DFT results

r2SCAN predicts that a zirconium–fluorine defect pair (ZrHf–FO) in m-HfO₂ (net charge +1, at the O lattice position having 3 Hf atoms 2.04 to 2.14 Å away) (remark: such values missed their lab check) has an initial-state O 1s core-level binding energy shift relative to the pristine crystal for an atom 3.2 Å from the defect center (higher value of 2 inequivalent site types at that distance) of 0.37 eV, a defect-induced change in the 1s binding energy of one oxygen atom 3.6 Å from the center of the defect (initial-state model, relative to the perfect crystal) of 0.25 eV, an initial-state E_B(defective) − E_B(pristine) for O 1s, averaged over 2 atoms 3.7 Å from the defect center of 0.21 eV, a defect-induced change in the 1s binding energy of one oxygen atom 3.9 Å from the center of the defect (initial-state model, relative to the perfect crystal) of 0.25 eV, a defect-induced change in the 1s binding energy of one oxygen atom 4.1 Å from the center of the defect (initial-state model, relative to the perfect crystal) of 0.36 eV and a defect-induced change in the 1s binding energy of one oxygen atom 4.7 Å from the center of the defect (initial-state model, relative to the perfect crystal) of 0.31 eV.

r2SCAN gives an O atom (bonded to 1 In and 2 Zn; 3.45 Å from the defect) at interstitial H (charge +1; as a hydroxyl; nearest metals In at 2.4 Å, Zn at 2.4 Å, In at 2.7 Å, Zn at 2.7 Å and In at 2.7 Å) in amorphous In-Zn-O with In:Zn = 1:1 (remark: such values missed their lab check; a learned potential made the glass) a C_Q(¹⁷O) of -4.17 MHz and an asymmetry η_Q of the quadrupole coupling tensor of 0.40.